Calculated properties

r²SCAN+D3(BJ) run on C6NH6Br3 [P21/m] finished: lattice parameter a = 8.301 angstrom, length of lattice vector b = 6.500 angstrom, length of lattice vector c = 8.475 angstrom